Task: estimate the rev-vdW-DF2 result for a bilayer of GaSe-type GaInS2 (S-In-Ga-S from the bottom) on HfSe2 midway between AbC AbbA and AbC BccB stacking (stacking listed bottom to top, anions in uppercase, layers strained to a common in-plane lattice constant) (remark: not checked against measurements).
Answer: electrostatic potential offset between vacuum plateaus (top minus bottom) 310.5 mV

Task: estimate the rev-vdW-DF2 result for CdI2-type ZnBr2 on SnS2 in antiparallel AbC AcB stacking (stacking listed bottom to top, anions in uppercase, layers strained to a common in-plane lattice constant) (remark: not checked against measurements).
Answer: electrostatic potential offset between vacuum plateaus (top minus bottom) 141.0 mV, interlayer C-mode frequency (rigid-layer approximation) 16.2 cm⁻¹ and rigid-layer breathing mode frequency 30.3 cm⁻¹

Task: estimate the r²SCAN+rVV10 result for an antiparallel CdCl2 homobilayer with the stacking sequence AbC AcB (bottom-up stacking notation, uppercase anions) (remark: not checked against measurements).
Answer: electrostatic potential offset between vacuum plateaus (top minus bottom) -14.8 mV, interlayer electrostatic potential difference (top minus bottom, averaged over each layer's atoms) -13.9 mV and interlayer charge transfer (electrons moved from the lower to the upper layer) 0.17 ×10¹² cm⁻²

Q: What does optB86b-vdW give for a bilayer of GaSe-type GaInSe2 (Se-In-Ga-Se from the bottom) on ZrSe2 midway between AbC AbbA and AbC BccB stacking (stacking listed bottom to top, anions in uppercase, layers strained to a common in-plane lattice constant) (remark: not checked against measurements)?
A: The electrostatic potential offset between vacuum plateaus (top minus bottom) is 303.8 mV.

Q: What does optB86b-vdW give for a bilayer of GaSe-type GaInS2 (S-In-Ga-S from the bottom) on GaSe in AbbA AbbA stacking (sites lettered from the bottom, anions in capitals, strained to a common lattice) (remark: not checked against measurements)?
A: The electrostatic potential offset between vacuum plateaus (top minus bottom) is 260.6 mV.

Q: What does rev-vdW-DF2 give for a bilayer of GaSe-type Ga2SSe (S-Ga-Ga-Se from the bottom) on ZrS2 midway between AbC AccA and AbC BaaB stacking (stacking listed bottom to top, anions in uppercase, layers strained to a common in-plane lattice constant) (remark: not checked against measurements)?
A: The electrostatic potential offset between vacuum plateaus (top minus bottom) is 292.9 mV.

Q: What does HSE06-D3(BJ) on r²SCAN+rVV10 geometries give for a 5-layer stack of H-MoTe2 in AbA BcB CaC BcB CaC stacking (bottom-up stacking notation, uppercase anions) (remark: not checked against measurements)?
A: The electrostatic potential offset between vacuum plateaus (top minus bottom) is -105.7 mV and the out-of-plane 2D polarisation (positive upwards) is -0.936 pC/m.

Q: What does optB86b-vdW give for a bilayer of GaSe-type Ga2SeTe (Te-Ga-Ga-Se from the bottom) on ZrSe2 in AbC BccB stacking (sites lettered from the bottom, anions in capitals, strained to a common lattice) (remark: not checked against measurements; rough, as the gap is nearly or fully closed)?
A: The electrostatic potential offset between vacuum plateaus (top minus bottom) is 10.0 mV, the interlayer C-mode frequency (rigid-layer approximation) is 11.6 cm⁻¹ and the rigid-layer breathing mode frequency is 27.8 cm⁻¹.

Q: What does HSE06-D3(BJ) on r²SCAN+rVV10 geometries give for a bilayer of GaSe-type GaInS2 (S-In-Ga-S from the bottom) on SnS2 in AbC BccB stacking (stacking listed bottom to top, anions in uppercase, layers strained to a common in-plane lattice constant) (remark: not checked against measurements)?
A: The electrostatic potential offset between vacuum plateaus (top minus bottom) is 451.6 mV.

Task: estimate the rev-vdW-DF2 result for a parallel-stacked CdCl2 (top)/HfSe2 (bottom) bilayer in the AbC BcA configuration (stacking listed bottom to top, anions in uppercase, layers strained to a common in-plane lattice constant) (remark: not checked against measurements).
Answer: electrostatic potential offset between vacuum plateaus (top minus bottom) 18.3 mV, interlayer C-mode frequency (rigid-layer approximation) 12.2 cm⁻¹ and rigid-layer breathing mode frequency 29.2 cm⁻¹

Q: What does HSE06-D3(BJ) on r²SCAN+rVV10 geometries give for a bilayer of ZrSSe (Se-Zr-S from the bottom) on ZrS2 midway between AbC AcB and AbC BaC stacking (sites lettered from the bottom, anions in capitals, strained to a common lattice) (remark: not checked against measurements)?
A: The electrostatic potential offset between vacuum plateaus (top minus bottom) is 39.3 mV.